First-principles data

r2SCAN+rVV10 gives ZrSSe on WSe2 an interface binding energy of 15.7 meV/Å², a vdW gap width of 3.45 Å and an interfacial dipole shift of 0.117 eV.